DFT results

Sr3Si2As4 (C2/c) by r²SCAN+rVV10 -> heat capacity per unit mass at constant volume and 298 K 0.336 J/g·K
Pr2SiO4(CN2) (P-1) by r2SCAN -> heat capacity per unit mass at constant volume and 298 K 0.417 J/g·K
GaAlP2 (I-42d) by r2SCAN -> heat capacity per unit mass at constant volume and 298 K 0.530 J/g·K
Ca2H3Br (P-3m1) by r2SCAN -> heat capacity per unit mass at constant volume and 298 K 0.577 J/g·K
RbMnF4·H2O (C2/c) by r²SCAN+U -> heat capacity per unit mass at constant volume and 298 K 0.696 J/g·K
BaTiTeO6 (P-31c) by r2SCAN -> heat capacity per unit mass at constant volume and 298 K 0.409 J/g·K
GeRuTe (P21/c) by r2SCAN -> heat capacity per unit mass at constant volume and 298 K 0.233 J/g·K
Zn2Sn2Sb3P (C2) by r²SCAN+rVV10 -> heat capacity per unit mass at constant volume and 298 K 0.247 J/g·K